Ge(110), with one H on each top Ge atom, etch step (*Ge)(*GeH)2Ge(OH) + H2O(g) + H2O(g) → (*Ge)(*GeH)Ge(OH)2 + *GeH2 + H2O(g) (H2O breaking the Ge-Ge chain bond, with a second H2O as the proton's relay), 1.36 nm² cell by HSE06-D3(BJ)//r2SCAN+rVV10 with a ωB97M-V cluster correction (remark: r2SCAN+rVV10 missed its lab check on barriers; a lower path may exist) => activation barrier (from the adsorbed state) 2.58 eV, transition-state energy (relative to the separated reactants) 1.79 eV, reverse barrier (from the adsorbed products) 1.19 eV
clean AlN(10-10) slab, reaction PH3(g) → PH2* + H* (dissociative adsorption; PH2 goes to the Al atom and H to the N atom) at two bonded surface atoms (bare Al and bare N), 1.23 nm² cell by RPBE//r2SCAN+rVV10 (remark: not checked against measurements) => adsorption energy before reaction (negative if bound) -0.58 eV, reaction energy (from the separated reactants to the product) -1.83 eV
SiH3N(CH3)2 + CH3SH → SiH3SCH3 + HN(CH3)2 (gas-phase protonolysis) by transition-state theory with Eckart tunneling on PW6B95-D3(BJ)//ωB97X-D3(BJ) (remark: the same calculation in ωB97M-V missed its lab check on rates; part of the path wasn't followed, so the barrier may be higher) => log10 of the rate constant in cm³ molecule⁻¹ s⁻¹ (100 °C, high-pressure limit) -24.1, log10 of the rate constant in cm³ molecule⁻¹ s⁻¹ (200 °C, high-pressure limit) -22.1, log10 of the rate constant in cm³ molecule⁻¹ s⁻¹ (300 °C, high-pressure limit) -20.8, log10 of the rate constant in cm³ molecule⁻¹ s⁻¹ (400 °C, high-pressure limit) -19.8
a-GaZnO (Ga:Zn = 2:1), O atom (bonded to 3 Ga and 1 Zn at 1.86 to 2.17 Å), defect-free, quenched sample 6 by HSE06 on r2SCAN geometries (remark: such values missed their lab check; a learned potential made the glass) => quadrupole coupling C_Q of ¹⁷O -2.15 MHz
Zn on Al's site near the interface of amorphous Al2O3 on amorphous InGaZnO4, 4.9 Å into the amorphous Al2O3 from interface 2, at a site bonded to 5 O, Fermi level at the VBM of amorphous InGaZnO4, against hcp Zn and fcc Al by HISS (remark: one site in one model; a hybrid's energy for a metal is a doubtful reference; not checked against measurements) => formation energy (charge +1) 4.66 eV, formation energy (charge 0) 6.15 eV, formation energy (charge -1) 7.94 eV
MnCl2(10-14), top Mn atom (originally bonded to 5 Cl) carrying 2 C2H5 (the surface has 2 Cl fewer), 1.58 nm² cell by r2SCAN+rVV10 (remark: a state may be metastable) => Bader charge of the Mn atom 1.27 e, total Bader charge of the ligands -1.11 e, outward displacement of the Mn atom 0.13 Å, length of the Mn atom's shortest bond to the surface 2.51 Å, number of the Mn atom's remaining bonds to the surface 2
surface reaction CCCH2O_ads → CH2CC_ads + O_ads on single-crystal Ir(100) by RPBE//rev-vdW-DF2 => activation barrier from the adsorbed reactant 0.77 eV
a-GaZnO (Ga:Zn = 1:2), O atom (bonded to 1 Ga and 2 Zn; 3.72 Å from the defect) at interstitial H (charge -1; as H on metal; nearest metals Ga at 1.6 Å, Zn at 2.9 Å, Zn at 3.1 Å, Ga at 3.2 Å and Zn at 3.4 Å) by LAK on r2SCAN geometries (remark: such values missed their lab check; a learned potential made the glass; usually not the lowest form at this charge; the sign means little, as η is near 1) => quadrupole coupling C_Q of ¹⁷O 4.80 MHz
the reaction SiCl4* → SiCl3* + Cl* on Si-terminated Mo3Si(110) precovered with 5.9 Si per nm², 1.35 nm² cell by RPBE//rev-vdW-DF2 => reverse activation barrier from the separately adsorbed products 0.92 eV, energy of the transition state relative to the gas-phase reactant 1.65 eV
amorphous phase of In-Ga-Zn-O with 2:3:1 cation stoichiometry, Ga atom (bonded to 4 O at 1.77 to 1.92 Å), defect-free, quenched sample 7 by HSE06 on r2SCAN geometries (remark: such values missed their lab check; a learned potential made the glass) => quadrupole coupling C_Q of ⁷¹Ga -27.4 MHz
P63mc 4H-SiC with 0.781% substitution of Si by Bi (3.8×10²⁰ cm⁻³), periodic array of neutral dopants, site beside 4 C (quasi-cubic), at the undoped r2SCAN lattice, site symmetry 3m, no spin-orbit coupling by LAK on r2SCAN geometries (remark: not checked against measurements; another form is close in energy, and other methods may prefer it; other states lie between the host-like edges) => calculated change in the band gap on doping (between the host-like band edges) -0.005 eV
Si2Cl6 on CoSi(100) with mixed Co/Si termination and an iPr-dad precoverage of 0.6 per nm², 1.56 nm² cell, iPr-dad: 1,4-diisopropyl-1,4-diazabutadiene by RPBE//rev-vdW-DF2 (remark: the same calculation in rev-vdW-DF2 missed its lab check on clean surfaces; an adsorbed state may be short-lived; the clean surface's cell may differ in width) => change in adsorption energy from the clean surface (positive if weaker) 0.27 eV
a-InGaO (In:Ga = 2:1), O atom (bonded to 2 In and 1 Ga; 2.80 Å from the defect) at interstitial H (charge -1; as H on metal; nearest metals In at 1.8 Å, In at 2.0 Å, Ga at 2.7 Å, In at 3.5 Å and In at 3.6 Å) by r²SCAN (remark: such values missed their lab check; a learned potential made the glass; usually not the lowest form at this charge; includes a lasting rearrangement of the glass) => quadrupole coupling C_Q of ¹⁷O 3.87 MHz, field-gradient asymmetry η 0.79
bixbyite In2O3 (Ia-3), Re on In's site, on the In site with 6 O neighbours at a mean 2.18 Å, net spin 2 μB at charge +2 and 3 μB at charge +1, in a metastable form at charge +2 by r²SCAN (remark: the host also self-traps holes; such energies were too low in their lab check) => vertical emission energy if radiative (hole capture at charge +1) 0.46 eV
hexagonal wurtzite ZnO(0001) surface hydroxylated with 5.6 bridge-bonded OH per nm², reaction O-ZnEt* + H2O2 → O-Zn(OEt)* + H2O (oxidant's insertion; following O-H* + ZnEt2 → O-ZnEt* + C2H6; the grafted Zn is bonded to one O and one OH of the surface), 1.08 nm² cell by RPBE//r2SCAN+rVV10 (remark: not checked against measurements; other bonds change too; the polar slab has an unscreened field) => reaction energy (from the separated reactants to the separated products) -3.27 eV, reaction energy (from the separated reactants to the adsorbed products, before desorption) -3.96 eV, desorption energy of the gaseous product 0.69 eV
ferroelectric orthorhombic (Pca2_1) Hf0.5Zr0.5O2(111) sandwiched between short-circuited Pt(111) electrodes, 10 cation planes thick, ordered alloy, fcc Pt strained to fit the film, abrupt single-domain model, polarization counted from cubic fluorite, at the interface that the polarization points toward by r2SCAN+rVV10 (remark: not checked against measurements; an electrode reconstructed) => distance from the film's outermost cations to the electrode's first plane 2.77 Å, buckling of the electrode's first plane 0.32 Å, Bader charge of the nearer half of the electrode -1.66 e/nm², mean Bader charge of the film's outermost O -1.23 e, greatest height of the film's O beyond its outermost cations 0.82 Å
α-cristobalite SiO2(101) with 4.9 single silanols per nm², band of the Mo-O stretch of O bonded to Mo (the lower in wavenumber of 2 such; one mode per cell) at the reacting site after the step O-SiMe3* + MoO2Cl2 → O-MoO2Cl* + SiMe3Cl (earlier: SiMe3(NMe2) binds at O-H and loses NMe2 as HNMe2), 1.6 nm² cell by r2SCAN+rVV10 (remark: the product may have lower forms) => mean length of the stretching bonds 1.695 Å, Cartesian force constant between the bond's two atoms (along the bond) 47.2 eV/Å², share of the named motion in the band 78 %
a-InZnO (In:Zn = 2:1), Zn atom (neighbours O at 1.83, 1.84 and 1.93 Å; nearest metal Zn at 3.13 Å; 2.41 Å from the defect) at an O vacancy (charge +2; the missing O was bonded to 1 In and 3 Zn; nearest metals Zn at 1.9 Å, Zn at 2.3 Å, Zn at 2.4 Å, In at 2.5 Å and In at 3.3 Å) by LAK ΔSCF on r2SCAN geometries (remark: not checked against measurements; a learned potential made the glass; without the cell's charged background, about 0.2 eV higher per unit of positive charge) => core-level Zn 2p binding-energy shift (relative to its element's mean in the defect-free film) 0.47 eV
WSe2, recoil event initiated on the selenium sublattice, 2H polytype, bonded to 3 W, 150-atom cell at 0 K, at r2SCAN+rVV10's lattice, kicked along [-1 0.24 0.76 0.03], 38° from pointing at a bonded neighbour, on a line that passes 1.0 Å from the Se atom 3.1 Å ahead, one trajectory after a recoil of 27.1 eV by RPBE on r2SCAN geometries (remark: not checked against measurements) => energy stored in the relaxed damage 6.68 eV
amorphous In-Ga-Zn oxide (In:Ga:Zn = 2:1:2), O atom (bonded to 1 In, 1 Ga and 1 Zn at 1.82 to 2.17 Å), defect-free, quenched sample 5 by r²SCAN (remark: such values missed their lab check; a learned potential made the glass) => quadrupole coupling C_Q of ¹⁷O 5.26 MHz, field-gradient asymmetry η 0.44
HfZrO4 (Pc), Mg on Hf's site next to N on O's site, polar orthorhombic phase, Hf and Zr in alternate (001) planes, charge +3, at a 3-fold site of O, C1 symmetry, local vibrational mode: the highest of 3 by r²SCAN (remark: its lab check passed, but had no case like this) => harmonic wavenumber 1302 cm-1, harmonic wavenumber (¹⁵N in place of ¹⁴N at the defect's N) 1278 cm-1
Mo(110), with half a layer of O in threefold hollows (2×1), C atom (bonded to 3 H and C; one of 3 alike) of intact adsorbed tBuCOOH, coverage 0.89 per nm² by PBEsol ΔSCF on r2SCAN+rVV10 geometries (remark: not checked against measurements; the hole is probably overscreened in this small cell; a charge-transfer final state, so the main line may lie higher) => core-level C 1s binding-energy shift (relative to C bonded to 3 H and C in gaseous tBuCOOH, a mean over 3 such atoms, after adding the adsorbate-free surface's work function) 0.06 eV
corundum (Al2O3), Y-for-Al substitution neighboring an Y-for-Al substitution, charge +2, spin 1, about C1 symmetry, nucleus: O with 2 Al at 1.86 to 1.95 Å and 2 Y at 2.13 to 2.25 Å, 6.0 Å from the atom with the most spin by DD-PBE0 on HSE06 geometries => isotropic ¹⁷O hyperfine coupling a -30.4 MHz, axial ¹⁷O hyperfine coupling b (A∥ = a + 2b) -23.0 MHz, quadrupole coupling eQVzz/h of ¹⁷O -4.50 MHz, net spin on the atom (in its Voronoi cell) 0.271 electrons
a-GaZnO (Ga:Zn = 5:1), O atom (bonded to 3 Ga; 2.92 Å from the defect) at interstitial H (charge -1; as H on metal; nearest metals Ga at 1.5 Å, Zn at 2.1 Å, Ga at 2.5 Å, Ga at 2.8 Å and Ga at 2.9 Å) by r²SCAN (remark: not checked against measurements; a learned potential made the glass; usually not the lowest form at this charge; without the cell's charged background, about 0.2 eV higher per unit of positive charge; with the core hole its sign may differ) => initial-state O 1s binding-energy shift (relative to its element's mean in the defect-free film) 0.07 eV, initial-state O 1s binding-energy shift (relative to the same atom without the defect) 0.25 eV
wurtzite GaN (P63mc), Cd on Ga's site next to Mg on Ga's site, charge 0, spin 1, about Cs symmetry, nucleus: Ga with 4 N at 1.92 to 1.94 Å, 1.92 Å from the atom with the most spin, mean of 2 alike by PBEsol on HSE06 geometries => quadrupole coupling eQVzz/h of ⁶⁹Ga 6.73 MHz, net spin on the atom (in its Voronoi cell) 0.000 electrons
4H-SiC (P63mc), Si-on-C antisite defect neighboring an interstitial O atom, in its lowest form at each charge by r²SCAN (remark: its two charges lie on unlike sites or axes; not checked against measurements) => transition level above valence band (+2/0) 0.93 eV, pressure coefficient of the transition level's height above the valence band (+2/0) 17 meV/GPa, pressure coefficient of the transition level's depth below the conduction band (+2/0) -15 meV/GPa
amorphous In-Ga oxide (In:Ga = 1:1), Ga atom (bonded to 5 O; to 6 O without the defect; 2.24 Å from the defect) at an O vacancy with one H 3.2 Å away (charge -1; as H on metal; the missing O was bonded to 1 In and 2 Ga; the metals nearest to the vacant site are In at 1.7 Å, Ga at 1.7 Å, Ga at 2.2 Å, Ga at 2.6 Å and Ga at 3.5 Å) by HSE06 on r2SCAN geometries (remark: such values missed their lab check; a learned potential made the glass; metals trap two of the electrons, and in HSE06 such forms are almost never as stable as charge +1; includes a lasting rearrangement of the glass) => quadrupole coupling C_Q of ⁷¹Ga -21.0 MHz
SiGe (F-43m) with Cd on 1.56% of the Ge sites (3.7×10²⁰ cm⁻³), ordered alloy, periodic array of neutral dopants, at the undoped r2SCAN lattice, no spin-orbit coupling by r²SCAN (remark: not checked against measurements; its carriers are neither clearly free nor bound) => shift of the conduction band edge on doping (aligned at the host's cores) 0.039 eV, spectral weight kept by the conduction band edge 98 %, share of the conduction band edge on Cd 0.5 %
polar orthorhombic (Pca21) HfO2 with N on 3.12% of the anion sites and compensating vacancies on 1.56% of the O sites, (001) film at -2% biaxial strain, Hf32O61N2 cell, single domain, axis 1 the long one and 3 along the polarization as counted from fluorite by LDA (remark: not checked against measurements) => elastic constant C44 92 GPa, elastic constant C55 105 GPa, elastic constant C66 147 GPa
rhombohedral LaAlO3 (R-3c), Mg on Al's site next to Sr on La's site, in its lowest form at each charge by r²SCAN (remark: rough, as the host's stress is far from linear; the pair may not be bound; one charge would lose its carrier to a band; not checked against measurements) => pressure coefficient of the transition level's height above the valence band (0/-2) -12 meV/GPa, pressure coefficient of the transition level's depth below the conduction band (0/-2) 6 meV/GPa
polar orthorhombic (Pca21) ZrO2 with Sc on 12.5% of the cation sites and compensating vacancies on 3.12% of the O sites, clamped to the polar phase's (001) plane at 0% biaxial strain, in its own lowest orientation, one quasi-random Zr28Sc4O62 cell by r²SCAN (remark: not checked against measurements) => calculated band gap (counting any defect levels) 4.08 eV
regular near-interface Si–Si bond in SiO2/Si(001) model 3, 1.6 Å into the Si from interface 1, total charge 0, reaction: Si-Si + HCl → Si-Cl + H-Si by HSE (remark: one path at one site in one model; more than one step, with one saddle converged; not checked against measurements) => forward barrier 1.50 eV, reverse barrier 1.00 eV